Calculated properties

r2SCAN meta-GGA predicts that an O atom (bonded to 2 In, 1 Ga and 1 Zn; 2.81 Å from the defect) at interstitial H (charge -1; as H on metal; nearest metals In at 1.9 Å, In at 2.0 Å, Ga at 2.7 Å, Ga at 2.8 Å and Zn at 3.0 Å) in amorphous InGaZnO4 quenched at 3 K/ps (remark: such values missed their lab check; a learned potential made the glass; usually not the lowest form at this charge; the sign means little, as η is near 1) has a quadrupole coupling C_Q of ¹⁷O of 2.10 MHz and a field-gradient asymmetry η of 0.97.